Computed values

amorphous LaAlO3, reaction Al-O + HF → Al-F + H-O of one molecule with one Al-O bond, at one 1.76 Å bond picked for a low product, with the attacked Al bonded to 4 O, and the leaving O to 2 Al and 1 La at angles of 95° and 121° to the bond, before the molecule comes; r2SCAN+rVV10 (remark: a learned potential made the glass); Bader charge of the attacked Al 2.46 e; Bader charge of the leaving O -1.63 e
amorphous Al2SiO5 network, reaction Al-O + NH3 → Al-NH2 + H-O of one molecule with one Al-O bond, at a 1.8 Å Al–O bond taken as representative, attacked Al coordinated to 4 O, leaving O to 1 Si and 2 Al at angles of 92° and 138° to the bond, IS with the molecule adjacent; r2SCAN+rVV10 (remark: a learned potential made the glass; other bonds change too); Bader charge of the attacked Al 2.51 e; Bader charge of the leaving O -1.66 e; Bader charge of the molecule's N -1.42 e; Bader charge of the transferred H 0.46 e